Calculated properties

Crystal, Space group, Functional, Remark, Top optical phonon [cm-1]
Ga8P3Sb5, "P3m1, no. 156", PET-OMAD-S (machine-learned potential), without LO-TO splitting, 342